We ran rev-vdW-DF2 on (dimethylamino)trimethylsilane adsorbed on clean W(110) (coverage 0.88 per nm², intact) and found that its shortest N-W bond length between adsorbate and surface is 2.44 Å. When gaseous MoO(NH2) (name: amidooxomolybdenum) is calculated with ωB97X-D3(BJ), the zero-point energy correction is 0.749 eV, the min. harmonic vib. freq. is 210 1/cm and the highest harmonic frequency is 3661 1/cm.